Simulation summary

We ran DFT (PBEsol) on copper at the nickel position (CuNi) (site 1 of 4) in ScMn<sub>3</sub>Ni<sub>8</sub> (space group P3m1) (1 in every 24 substituted) and found that its mean density of states in a window of roughly ±0.4 eV centred on E<sub>F</sub> is 0.922 states/eV per atom, its electron spin polarization in an energy window around E<sub>F</sub> is -32.42 %, its total spin moment m<sub>s</sub> of the cell is 42.3 Bohr magnetons and its maximum local spin moment is 3.666 Bohr magnetons. We ran r2SCAN+rVV10 on Ti<sub>2</sub>Co<sub>3</sub>NiSiGe<sub>3</sub> (space group P1) and found that its mean density of states in a window of roughly ±0.4 eV centred on E<sub>F</sub> is 0.697 states/eV per atom and its mixing enthalpy with respect to C222 Ti<sub>2</sub>Co<sub>3</sub>NiSi<sub>4</sub> and C222 Ti<sub>2</sub>Co<sub>3</sub>NiGe<sub>4</sub> is 0.599 meV/atom. We ran DFT (PBEsol) on a neutral manganese-site vacancy (VMn) (site 2 of 2) in Mn<sub>3</sub>CuAl<sub>4</sub> (space group P4/mmm) (32-atom supercell) and found that its mean density of states in a window of roughly ±0.4 eV centred on E<sub>F</sub> is 0.518 states/eV per atom, its electron spin polarization in an energy window around E<sub>F</sub> is -30.37 %, its total spin moment m<sub>s</sub> of the cell is 23.98 Bohr magnetons and its maximum local spin moment is 2.322 Bohr magnetons. When a neutral Ga-on-Cu antisite in Ti2Co2Cu2GaAl (space group P-4m2) (32-atom cell) is calculated with DFT (PBEsol), the mean density of states in a window of roughly ±0.4 eV centred on E<sub>F</sub> is 0.707 states/eV per atom.